DFT results

Crystal; Case; Functional; Remark; Result
H at an interstitial site in amorphous In-Ga-Zn oxide (In:Ga:Zn = 3:1:1 at. ratio); N = 168 atoms, sample 8; r2SCAN + transition-state theory; "a learned potential made the glass; not checked against measurements"; "H/D diffusivity ratio, DH/DD, at 100 °C 4.1; H/D diffusivity ratio, DH/DD, at 200 °C 2.8; H/D diffusivity ratio, DH/DD, at 300 °C 2.3"
interstitial H in amorphous In2O3; 180-atom sample no. 3; r2SCAN + transition-state theory; "a learned potential made the glass; not checked against measurements"; "H/D diffusivity ratio, DH/DD, at 100 °C 1.3; H/D diffusivity ratio, DH/DD, at 200 °C 1.2; H/D diffusivity ratio, DH/DD, at 300 °C 1.2; H/D diffusivity ratio, DH/DD, at 400 °C 1.2"